Computed values

Formula; Symmetry; Case; Theory; Remark; Result
a shorted capacitor of polar (Pca21) Hf0.5Zr0.5O2 (001) between Ta-ended TaN(111) electrodes; -; 8 cation planes thick, ordered alloy, rock-salt TaN strained to fit the film, abrupt single-domain model, polarization counted from cubic fluorite, with 1/2 N added for each outermost cation at its top interface, polarized away from the top interface; LDA on r2SCAN+rVV10 geometries; "not checked against measurements; an electrode reconstructed"; out-of-plane electric field Ez inside the film (negative if antiparallel to P) 4.0 MV/cm
GaP; -; oxygen-nitrogen pair (O_P–N_P), charge 0, spin 1/2, about Cs symmetry, nucleus: P with 4 Ga at 2.36 Å, 6.02 Å from the atom with the most spin, mean of 2 alike; DD-PBE0 on HSE06 geometries; -; Voronoi spin population of the atom 0.015 electrons
O(2×1)/Mo(110) with threefold-hollow adsorption at θ_O = 0.5; -; "C atom (bonded to H and 2 C; one of 5 alike) of intact adsorbed PhSH, at a coverage of 0.89/nm²"; PBEsol ΔSCF on r2SCAN+rVV10 geometries; not checked against measurements; core-level C 1s binding-energy shift (relative to C bonded to H and 2 C in gaseous PhSH, a mean over 5 such atoms, after adding the adsorbate-free surface's work function) -0.76 eV
amorphous In-Ga-Zn-O (In:Ga:Zn = 1:2:1); -; "O atom (bonded to 3 Ga; 2.92 Å from the defect) at an O vacancy holding one H (charge +1; as H on metal; the missing O was bonded to 1 In and 2 Ga; nearest metals Ga at 1.9 Å, In at 2.1 Å, Ga at 2.4 Å, Zn at 2.8 Å and In at 3.6 Å)"; DFT-r2SCAN; "such values missed their lab check; a learned potential made the glass"; "oxygen-17 quadrupolar coupling C_Q 5.20 MHz; quadrupolar asymmetry 0.84"
surface reaction H₂O₂(ads) → 2 OH(ads) on Rh(111) with CO preadsorbed at a coverage of 9.9 nm⁻²; -; surface cell area 1.01 nm²; rev-vdW-DF2; -; "O–O separation in the transition state of the bond undergoing scission 1.55 Å; imaginary frequency of the transition state (magnitude, rigid slab) 257 1/cm; net charge on the adsorbate at the saddle point (Bader partitioning) 0.06 e; zero-point vibrational energy correction to the forward reaction barrier -0.04 eV"
pristine InP (110) facet; -; "surface In atom (bonded to 3 P, and to S of the adsorbate; 0.2 Å below the adsorbate-free surface's top heavy atom) beside the adsorbed product of the step H2S → SH* + H* (H2S dissociates at a bond to H), at a coverage of 0.68/nm²"; r2SCAN ΔSCF on r2SCAN+rVV10 geometries; "its lab check passed, but had no case like this; the product may have lower forms"; "EB(In 3d5/2) − EB(substrate In 3d5/2) -0.15 eV; ΔBE_initial(In 3d5/2) vs. substrate peak -0.41 eV; final-state contribution to the In 3d5/2 core-level shift relative to the substrate peak 0.26 eV"
Pd; Fm3̄m, No. 225; substitutional Nb on the Pd site at the 1/2⟨110⟩ edge dislocation, b = 1/2⟨110⟩, line direction ⟨112⟩, slip plane (111), defect spacing of 9.5 Å along the line; DFT-PBEsol; -; "distance between Nb and its closest neighboring atom in the bulk 2.72 Å; Löwdin partial charge of Nb in bulk material 0.33 e"
single-layer MoS₂; -; one impact of a neutral 25 eV Xe atom, along the surface normal, aim point offset 0.1 Å from the uppermost Mo atom, line of flight 1.77 Å from a top-layer S and 1.80 Å from a second top-layer S, substrate at 0 K, depths positive below the host's highest atom, negative above; r2SCAN molecular dynamics; one trajectory, not a mean; ΔPE at 683.1 fs 7.30 eV
hexafluorobutadiene adsorbed on W(110), with half a layer of O in threefold hollows (2×1); -; molecularly adsorbed at 0.88 per nm²; vdW-DF2; not checked against measurements; adsorption energy (negative if bound) -0.13 eV
cubic BAs; F-43m; C on As's site next to a vacancy of B, in its lowest form at each charge; DD-r2SCAN; not checked against measurements; "Ω_rel at q = 0 -12.3 Å^3; strain derivative of the formation energy in charge state 0 under tensile biaxial strain in the (001) plane 172 meV/%; dE_f/dε for uniaxial stress ∥ [110] (ε > 0 in tension, q = 0, min. over orientations) 43 meV/%; highest slope of formation energy vs. tensile strain among defect orientations, uniaxial stress along [110], charge 0 125 meV/%"
magnesium and zirconium co-doped AlN, hexagonal BN-like polymorph with planarity enforced, 16.7% and 16.7% of cation sites respectively; -; Al₃₂Mg₈Zr₈N₄₈ SQS supercell, one configuration, coherent with wurtzite (0001) at +3% biaxial strain; DFT-r2SCAN; not checked against measurements; "a lattice parameter 3.344 Å; cell length c 4.409 Å"
hexagonal La2O3; P-3m1; C on La's site, net spin 1 μB at charge -2 and 2 μB at charge -3, in a metastable form at charge -2; DD-r2SCAN; "one charge is never the lowest (negative U); the same atoms are lower as another defect; one vibration describes it poorly; such values missed their lab check"; "Huang–Rhys factor for lattice relaxation after the charge-state change -3 → -2, evaluated in charge state -2 45; ħΩ (charge -2, -2/-3 configuration coordinate) 26 meV; Huang–Rhys factor for lattice relaxation after the charge-state change -2 → -3, evaluated in charge state -3 32; ħΩ (charge -3, -2/-3 configuration coordinate) 35 meV"
amorphous In-Ga-Zn-O (In:Ga:Zn = 1:4:1); -; O atom (bonded to 3 Ga at 1.87 to 1.89 Å), quenched sample no. 8, free of defects; LAK on r2SCAN geometries; "such values missed their lab check; a learned potential made the glass"; oxygen-17 quadrupolar coupling C_Q 5.69 MHz
alpha-Al₂O₃; R3̄c, No. 167; palladium-for-aluminum substitution, charge -1, spin 1, about C3 symmetry, nucleus: O with 4 Al at 1.85 to 1.99 Å, 4.77 Å from the atom with the most spin, mean of 3 alike; PBEsol on HSE06 geometries; -; "isotropic part of the ¹⁷O hyperfine tensor -1.54 MHz; ¹⁷O anisotropic hfi parameter (A∥ − a)/2 -0.62 MHz; electric quadrupole interaction constant eQV_zz/h of O-17 2.58 MHz; Voronoi spin population of the atom 0.007 electrons"
a-In-Ga-O (cation ratio In:Ga = 3:1); -; hydroxyl's O at interstitial H (charge +1); LAK on r2SCAN geometries; "such values missed their lab check; a learned potential made the glass; some sites aren't minima in HSE06; some sites include a lasting rearrangement of the glass"; "mean magnitude of the ¹⁷O quadrupolar coupling constant C_Q over 33 sites 5.58 MHz; lower end of the range of ¹⁷O C_Q magnitudes across 33 sites 3.79 MHz; ¹⁷O NMR quadrupolar coupling magnitude abs(C_Q), highest of 33 sites 7.16 MHz; variability (1 SD) in the magnitude of the ¹⁷O QCC (C_Q) across 33 sites 0.85 MHz; mean abs(C_Q) of ¹⁷O bonded to 2 In and 1 Ga (9 sites) 5.50 MHz; ¹⁷O quadrupole coupling constant magnitude C_Q averaged over the 17 sites where the ¹⁷O bonds to 3 In 5.43 MHz"
interstitial La in amorphous Al₃O₃N; -; q = +2, EF = Eg/2 above the VBM, average of the lowest-energy sites of all cells; PBEsol on r2SCAN geometries; "not checked against measurements; a learned potential made the glass; charge or spin leaves the guest in some cells"; "solution energy referenced to bulk La -1.52 eV; E_sol vs. isolated La atom -6.27 eV"